{"compound": "tetragonal Hf2Be3O7", "space_group": "P-42_1m, No. 113", "method": "HSE06", "calculated smallest direct band-gap energy E_g,dir [eV]": 5.60}
{"compound": "tetragonal AlCu2BSe4", "space_group": "I-4, No. 82", "method": "HSE06", "calculated smallest direct band-gap energy E_g,dir [eV]": 2.64}